{"formula": "PbMgSSe", "sg": "P-6m2", "case": "Sb_S center (next to 6 Mg), 1 in 8", "xc": "PET-OMat-S (machine-learned potential)", "ΔE_sub [eV]": 2.8}
{"formula": "Pd3NbMg2", "sg": "P4/mmm", "case": "(101) facet, 11.3 Å film", "xc": "HSE06", "calculated bandgap energy [eV]": 0.0}
{"formula": "Zn2CdS3", "sg": "P31m", "case": "(10-10) facet, 17.5 Å film", "xc": "PET-OMAD-S (machine-learned potential)", "surface energy γ [J/m2]": 0.4}
{"formula": "In2IrO6", "sg": "Pnnm", "case": "(001) facet, 17.4 Å film", "xc": "r2SCAN", "average nearest-neighbor distance [Å]": 1.961, "z_max − z_min of the slab's atomic positions [Å]": 15.89, "shortest interatomic distance d_min [Å]": 1.870}
{"formula": "GaPt3Sr2Si4", "sg": "C222", "case": "Ge_Si center (site 1 of 3), 1 in 12", "xc": "LAK", "DOS near E_F (about ±0.4 eV) [states/eV per atom]": 0.343}
{"formula": "SbAt3", "sg": "R-3", "case": "atomically thin sheet, 3 layers", "xc": "r²SCAN+D3(BJ)", "ionization potential [eV]": 5.8}
{"formula": "GaIr2Sr2Si", "sg": "P4mm", "case": "V_Ir^{0} center, 24-atom cell, from the pure elements", "xc": "r²SCAN+SOC", "E_f [eV]": 1.8}
{"formula": "Bi2AgO3F", "sg": "P21/m", "xc": "optPBE-vdW", "remark": "doubtful: it includes the strain energy of another functional's geometry", "formation energy from the elements [eV/atom]": -1.4}
{"formula": "Nb2Ti2SrO6", "sg": "Cmmm", "case": "S_O center (3-fold site), 1 in 18", "xc": "HSE06", "calculated widest DOS gap near the Fermi level E_F [eV]": 0.241, "calculated ε(lowest unoccupied) − ε(highest occupied) [eV]": 0.241}
{"formula": "WSb2S", "sg": "C2/m", "case": "(110) facet, 12.5 Å film", "xc": "N12", "remark": "doubtful: the gap is so narrow that the bands may be crossed or inverted", "calculated bandgap energy [eV]": 0.0}
{"formula": "beta1-F6K2Th", "case": "rubidium replacing potassium, 1 out of 12", "xc": "PBEsol", "calculated widest DOS gap near the Fermi level E_F [eV]": 6.558, "calculated ε(lowest unoccupied) − ε(highest occupied) [eV]": 6.558}
{"formula": "Al2Co3WTi2Ge", "sg": "Pm", "xc": "r2SCAN", "formation energy from the elements [eV/atom]": -0.2}
{"formula": "KICl2", "sg": "P63/mmc", "xc": "SCAN+rVV10", "remark": "doubtful: it includes the strain energy of another functional's geometry", "formation energy from the elements [eV/atom]": -1.4}
{"formula": "Al7P2As5", "sg": "I-4m2", "case": "V_Al^{0} center (site 1 of 4), 70-atom cell, from the pure elements", "xc": "HSE06", "E_f [eV]": 4.8}
{"formula": "Co", "sg": "Fm-3m", "case": "(111) facet, 6.0 Å film", "measured": "bulk Co (A1, Fm-3m): band gap = 0 eV (metallic, no gap)", "xc": "PBEsol+DMFT", "calculated bandgap energy [eV]": 0.0}
{"formula": "Zn5Hg3SSe7", "sg": "Pm", "case": "V_Zn^{0} center (site 4 of 5), 32-atom cell, from the pure elements", "xc": "PET-MAD-S 1.6 (machine-learned potential)", "E_f [eV]": 3.1}
{"formula": "rocksalt ScS", "case": "Ge_Sc center, 1 in 16", "xc": "r2SCAN", "ΔE_sub [eV]": 4.5}
{"formula": "D1a Ni4W", "case": "(101) facet, 6.0 Å film", "xc": "PBEsol", "vacuum work function [eV]": 4.9}
{"formula": "Y2MgTe4", "sg": "C2/m", "case": "(110) facet, 12.2 Å film", "xc": "HSE06", "average nearest-neighbor distance [Å]": 2.895, "z_max − z_min of the slab's atomic positions [Å]": 11.48, "shortest interatomic distance d_min [Å]": 2.760}
{"formula": "B2NP", "sg": "Pmc21", "case": "Te_P center, 1 in 16", "xc": "LDA", "calculated widest DOS gap near the Fermi level E_F [eV]": 0.912, "calculated ε(lowest unoccupied) − ε(highest occupied) [eV]": 0.000}
{"formula": "HgAg2SI2", "sg": "Cmc21", "case": "(100) facet, 20.3 Å film", "xc": "HSE06", "average nearest-neighbor distance [Å]": 2.590, "z_max − z_min of the slab's atomic positions [Å]": 18.63, "shortest interatomic distance d_min [Å]": 2.367}
{"formula": "In3AuLa", "sg": "Fmm2", "xc": "BEEF-vdW", "DOS near E_F (about ±0.4 eV) [states/eV per atom]": 0.469}
{"formula": "Al3Ag4", "sg": "Immm", "xc": "r2SCAN", "DOS near E_F (about ±0.2 eV) [states/eV per atom]": 0.264}
{"formula": "La4AsPTe2", "sg": "Pmm2", "xc": "HSE03", "DOS near E_F (about ±0.4 eV) [states/eV per atom]": 0.329, "Voigt–Reuss–Hill shear modulus [GPa]": 36.04, "Hill-averaged Young's modulus [GPa]": 91.01, "highest phonon frequency at q = 0 for the cell used in the calculation [cm-1]": 252.9, "ΔE_mix vs. Pmmn La2AsTe and Pmmn La2PTe [meV per atom]": 1.809, "Poisson's ratio (Hill)": 0.263}